Simulation summary

crystal, system, theory, remark, result
"a-InGaZnO4 (low density, 5.53 g/cc)", "Ga atom (bonded to 4 O at 1.79 to 1.92 Å), defect-free, quenched sample 8", r2SCAN meta-GGA, such values missed their lab check; a learned potential made the glass, ⁷¹Ga quadrupolar coupling constant C_Q 26.5 MHz; EFG tensor asymmetry 0.44
amorphous Ga2O3, "Ga atom (bonded to 5 O; to 4 O without the defect; 3.53 Å from the defect) at an O vacancy (charge +2; the missing O was bonded to 3 Ga; nearest metals Ga at 2.6 Å, Ga at 2.8 Å, Ga at 2.8 Å, Ga at 3.0 Å and Ga at 3.2 Å)", LAK on r2SCAN geometries, such values missed their lab check; a learned potential made the glass, ⁷¹Ga quadrupolar coupling constant C_Q 14.5 MHz